Calculated properties

[PBEsol] (0 1 0) Fe2Pt2PdNi surface [Cm], 7.6 Å thick layer: density of electronic states g(E) within roughly 0.2 eV on either side of the Fermi level = 1.043 states/eV per atom, spin polarization near the Fermi level = -54.62 %, maximum spin magnetic moment on a single atom = 3.218 μ_B
[PBEsol] (1 0 0) RaAgPoF surface [P4/nmm], 4.7 Å thick layer: E_vac − E_VBM = 3.63 eV
[LDA] Zr2PdH2 [I4/mmm] (remark: doubtful: it includes the strain energy of another functional's geometry): ΔE_f = -0.68 eV per atom
[PBEsol] MnCr2Se4 [P-1], neutral Se interstitial, 28-atom cell (remark: doubtful): M_tot per cell = 0.484 μ_B, maximum spin magnetic moment on a single atom = 3.799 μ_B
[MACE-MPA-0 (machine-learned potential)] (11-20) CdInPSe surface [R3m], 4.2 Å thick layer: surface energy = 0.33 J m⁻²
[HISS+SOC] BeCdHgTe3 [Cm]: calculated energy band gap = 1.57 eV
[PBEsol] (1 1 0) ScNi2Zn surface [P4/mmm], 11.0 Å thick layer: density of electronic states g(E) within roughly 0.2 eV on either side of the Fermi level = 0.469 states/eV per atom
[MACE-MPA-0 (machine-learned potential)] Na5InS4 [P21/m], neutral Na vacancy (site 3 of 4), 40-atom cell, from the pure elements: formation energy = 1.74 eV
[PBEsol] (11-20) NiAs-type CoSb surface [P63/mmc], 7.6 Å thick layer: density of electronic states g(E) within roughly 0.4 eV on either side of the Fermi level = 1.238 states/eV per atom
[MACE-MPA-0 (machine-learned potential)] Ti4CoNi [Cmmm]: mean atomic volume = 14.6 Å³/atom
[HSE06] Y3ScIr4 [P4/mmm], neutral Ir(Sc) center, 32 atoms/cell: density of electronic states g(E) within roughly 0.4 eV on either side of the Fermi level = 0.346 states/eV per atom
[PBEsol] Nb2W5 [R-3m]: elastic stiffness coefficient c33 = 423.4 GPa, elastic stiffness coefficient c44 = 137.4 GPa, Poisson's ratio (Hill) = 0.304, polycrystalline P-wave velocity = 5.253 km/s, S-wave velocity of the polycrystalline material = 2.787 km/s, Debye characteristic temperature from elastic data = 367.0 K
[r2SCAN] (0 1 0) Cs2PbSbH surface [P21/m], 9.3 Å thick layer: CBM depth below vacuum = 2.45 eV
[r2SCAN] (0 1 0) Y5HfP6 surface [C2/m], 5.9 Å thick layer: density of electronic states g(E) within roughly 0.2 eV on either side of the Fermi level = 0.338 states/eV per atom
[r²SCAN+SOC] Ir2Rh3 [P-1]: density of electronic states g(E) within roughly 0.4 eV on either side of the Fermi level = 1.107 states/eV per atom
[PBEsol] Cs2BaSrTe2F2 [P4mm]: ΔE_f = -2.08 eV per atom
[HSE06] (1 0 0) Pb2Sn2S3Te surface [P-1], 6.9 Å thick layer (remark: doubtful: the cells may differ in a second way, such as a distortion that only some of them made, so their differences needn't come from the stated change): calculated direct band gap = 0.266 eV
[HSE06] Ti2GaC MAX phase [P63/mmc], Cu(Ga) center, x_Cu = 12.5%: density of electronic states g(E) within roughly 0.4 eV on either side of the Fermi level = 0.333 states/eV per atom
[HSE06] TiMo6Al [C2/m], neutral Mo vacancy (next to 3 Al, 10 Mo and 1 Ti), 24-atom cell, from the pure elements (remark: doubtful: it includes the strain energy of another functional's geometry): formation energy = 3.37 eV
[r2SCAN] RhSi2 [Cmce], neutral V(Si) center (4-fold site), 48 atoms/cell: mean radial shift ⟨Δr⟩ of the defect's first neighbours (negative if inward) = -0.077 angstrom, maximum host-atom displacement = 0.166 angstrom
[HSE06] (10-10) MnNi3Zn2 surface [P-3m1], 3.5 Å thick layer (remark: doubtful: it includes the strain energy of another functional's geometry): surface energy = 1.80 J m⁻²
[HSEsol] RbFeMo2O8 [P-3] (remark: not the ground state): magnetic moment per atom = 0.42 μ_B/atom
[r2SCAN] (0 0 1) Pd7Cu4In surface [P-1], 6.6 Å thick layer (remark: doubtful): density of electronic states g(E) within roughly 0.2 eV on either side of the Fermi level = 0.598 states/eV per atom
[r²SCAN+D3(BJ)-ATM] SbVO4 [I41md], neutral V-on-Sb antisite, 24-atom cell, from the pure elements (remark: doubtful: it includes the strain energy of another functional's geometry): formation energy = -2.95 eV
[N12] Tl2BiAsTe4 [P2/m], Ge(As) center, substitution level 1/4: ΔE_sub = 0.01 eV
[r2SCAN] (1 0 0) Ga5PSb4 surface [Imm2], 8.5 Å thick layer: CBM depth below vacuum = 3.92 eV
[MACE-MPA-0 (machine-learned potential)] (10-10) CdHgS2 surface [R-3m], 7.1 Å thick layer: surface energy = 0.10 J m⁻²
[PBEsol] (10-10) Zr3Ru2NiGa3 surface [P-62m], 6.1 Å thick layer: density of electronic states g(E) within roughly 0.2 eV on either side of the Fermi level = 0.677 states/eV per atom
[HSE12s] CdI3 [C2], Se(I) center (site 2 of 4), substitution level 1/36 (remark: doubtful): calculated largest energy gap near the Fermi level = 1.483 eV
[PBEsol] (0 1 0) MnFe4Ni surface [Amm2], 8.5 Å thick layer: surface energy = 2.73 J m⁻²
[TM] Pt3Se4 [I41/amd], Cu(Pt) center (6-fold site), substitution level 1/12 (remark: doubtful: it includes the strain energy of another functional's geometry): ΔE_sub = 0.53 eV
[r2SCAN] (10-10) Hf2VC3 surface [P-3m1], 10.9 Å thick layer: surface energy = 3.13 J m⁻²